DFT results

Compound & Space group & System & Functional & Result \\
\hline
monoclinic Ag$_2$SiS$_3$ & No. 14 & S 2p3/2 XPS peak & DFT-HSE06 & binding energy relative to the valence band maximum 160.86 eV \\
monoclinic Y$_2$WO$_6$ & No. 13 & Y 3d XPS peak, reference: yttrium, in space group 194 & DFT-r2SCAN & binding energy relative to the valence band maximum 154.78 eV; core-level ΔE$_b$ -1.02 eV; initial-state contribution to the core-level shift -3.35 eV; final-state part of the XPS binding energy shift 2.33 eV \\
melilite-type Ba$_2$MgSi$_2$O$_7$ & - & O 1s XPS peak, reference: IrO2, in space group 136 & DFT-r2SCAN & binding energy relative to the valence band maximum 528.43 eV; core-level ΔE$_b$ -1.57 eV; initial-state contribution to the core-level shift -4.18 eV; final-state part of the XPS binding energy shift 2.61 eV \\
trigonal BaCu$_2$SnS$_4$ & No. 152 & Ba 3d5/2 XPS peak & DFT-HSE06 & binding energy relative to the valence band maximum 775.41 eV \\
alpha-Zn$_2$V$_2$O$_7$ & - & V 2p XPS peak, reference: vanadium, in space group 229 & DFT-r2SCAN & binding energy relative to the valence band maximum 514.53 eV; core-level ΔE$_b$ 2.43 eV; initial-state contribution to the core-level shift 0.61 eV; final-state part of the XPS binding energy shift 1.82 eV \\
weberite-type La3TaO7 & Cmcm & O 1s core level & DFT-HSE06 & binding energy relative to the valence band maximum 526.25 eV \\
α-quartz GeO$_2$ & No. 152 & Ge 3d5/2 XPS peak & DFT-HSE06 & binding energy relative to the valence band maximum 28.02 eV \\
GeSi7O16 & P3121 & Si 2p core level, reference: silicon, in space group 227 & DFT-r2SCAN & binding energy relative to the valence band maximum 99.84 eV; core-level ΔE$_b$ 1.05 eV; initial-state contribution to the core-level shift -1.62 eV; final-state part of the XPS binding energy shift 2.68 eV \\